Simulation summary

## LaZnAl(001) surface (space group Pnma, No. 62), 11.2 Å film
hybrid DFT (HSE06) results
work function: 2.82 eV

## Zr2TaMoC4 (space group R3m), (11-20) surface, 6.4 Å film
optB88-vdW results
work function: 3.92 eV